Simulation summary

Crystal	Space group	Theory	Calculated band gap [eV]
zinc bromide	I4̄2d	DD-r²SCANH	5.87
Al₄CuNiRh₂	Amm2	LDA	0.00